DFT results

| Compound | Space group | Case | Theory | Calculated gap between filled and empty levels [eV] |
|---|---|---|---|---|
| ordered Sr₀.₇₅Ca₀.₂₅Si₂ | R32, no. 155 | neutral native silicon interstitial (Siᵢ), 24-atom cell | HSEsol | 0.164 |
| TiSnS3Se | P3m1 | - | r2SCAN | 0.132 |